When tetragonal BaTiO$_{3}$(100) with a fluorite CaF$_{2}$(110) overlayer, coincidence cell 2 is calculated with r2SCAN+rVV10, the ideal work of separation (W$_{sep}$) is 1.43 J/m², the minimum atom–atom distance between film and substrate is 2.04 Å and the interfacial dipole is -1.26 eV. We ran r2SCAN+rVV10 with HSE06 band edges on cubic CaO(100) contacted by rutile IrO$_{2}$(100) (remark: this method failed a lab check: a barrier's change between two metals on one substrate) and found that its n-type Schottky barrier height is 4.43 eV and its p-type Schottky barrier height is 0.883 eV. We ran r2SCAN+rVV10 with HSE06 band edges on the lanthanum ferrite (100) (Pnma)/lanthanum chromite (100) (Pnma) interface and found that its valence band lineup (LaFeO$_{3}$ measured from LaCrO$_{3}$) is 0.0355 eV and its conduction band lineup (LaFeO$_{3}$ measured from LaCrO$_{3}$) is -0.713 eV. We ran r2SCAN+rVV10 on rock-salt LiF(100) with a hexagonal Co(10$\bar{1}$0) overlayer (remark: this method failed a lab check: work of separation) and found that its ideal work of separation (W$_{sep}$) is 0.412 J/m².